First-principles data

[RPBE on rescaled rev-vdW-DF2 geometries] atomic carbon occupying a subsurface interstice of the stepped Mo(321) facet, 1.8 C atoms/nm², lowest-energy site 2.15–4.3 Å below the surface (remark: the same calculation in rev-vdW-DF2 missed its lab check on pure metals): C absorption energy relative to CH4(g) − 2 H2(g) (negative if exothermic) = 2.59 eV, E − E(C on surface) = 1.24 eV
[RPBE on rescaled rev-vdW-DF2 geometries] interstitial N in the subsurface of Si-terminated tetragonal MoSi2(112), N areal density 1.2 nm⁻², energetically preferred site in the top 2.15 Å of the solid (remark: the same calculation in rev-vdW-DF2 missed its lab check on pure metals): E_abs(N) vs. NH3(g) − 3/2 H2(g) (exothermic if < 0) = 2.26 eV, E − E(N on surface) = 1.98 eV
[rev-vdW-DF2] subsurface N interstitial in Rh(111), 1.8 N atoms/nm², lowest-energy site 2.15–4.3 Å below the surface (remark: this method missed its lab check on pure metals): E_abs(N) vs. NH3(g) − 3/2 H2(g) (exothermic if < 0) = 2.49 eV, E − E(N on surface) = 2.16 eV
[r2SCAN+rVV10 on rescaled rev-vdW-DF2 geometries] subsurface S interstitial in Ru(0001), 1.7 S atoms/nm², lowest-energy site 2.15–4.3 Å below the surface (remark: the same calculation in rev-vdW-DF2 missed its lab check on pure metals; metastable, as a structure with a displaced host atom lies lower): energy of absorption of sulfur with respect to gaseous H2S minus H2 (negative when exothermic) = 4.24 eV, E − E(S on surface) = 6.97 eV
[BEEF-vdW on rescaled rev-vdW-DF2 geometries] subsurface N interstitial in Ir(100), N areal density 1.7 nm⁻², energetically preferred site in the top 2.15 Å of the solid (remark: the same calculation in rev-vdW-DF2 missed its lab check on pure metals; the real surface reconstructs, unlike this one): E_abs(N) vs. NH3(g) − 3/2 H2(g) (exothermic if < 0) = 2.99 eV, E − E(N on surface) = 2.11 eV
[r2SCAN+rVV10 on rescaled rev-vdW-DF2 geometries] subsurface interstitial C under the Ta(110) surface, 1.6 C atoms/nm², most stable site up to 2.15 Å deep (remark: the same calculation in rev-vdW-DF2 missed its lab check on pure metals): C absorption energy relative to CH4(g) − 2 H2(g) (negative if exothermic) = 0.04 eV, E − E(C on surface) = 0.08 eV
[r2SCAN+rVV10 on rescaled rev-vdW-DF2 geometries] P incorporated interstitially just under the mixed Ni–Si termination of NiSi(111), axes b < a < c, 1.3 P atoms/nm², most stable site 2.15 to 4.3 Å deep (remark: the same calculation in rev-vdW-DF2 missed its lab check on pure metals; metastable, as a structure with a displaced host atom lies over 1 eV lower): E_abs(P) vs. PH3(g) − 3/2 H2(g) (exothermic if < 0) = 3.51 eV, E − E(P on surface) = 4.81 eV
[rev-vdW-DF2] interstitial N in the subsurface of Si-terminated TaSi2(10-12), N areal density 1.0 nm⁻², energetically preferred site in the top 2.15 Å of the solid (remark: this method missed its lab check on pure metals): E_abs(N) vs. NH3(g) − 3/2 H2(g) (exothermic if < 0) = 1.12 eV, E − E(N on surface) = 1.68 eV